Crystal, System, Method, Remark, ΔE_B(In 3d) with respect to the pristine-film In average [eV]
low-density non-crystalline InGaZnO4 (mass density 5.24 g/cm³), "In atom (with a share of the trapped electrons; neighbours O at 2.04 and 2.19 Å; nearest metal In at 2.86 Å; 1.75 Å from the defect) at an O vacancy (charge 0; the missing O was bonded to 2 In and 2 Zn; nearest metals In at 1.8 Å, In at 2.2 Å, Zn at 2.5 Å and Zn at 2.6 Å)", r2SCAN ΔSCF, not checked against measurements; a learned potential made the glass, 0.69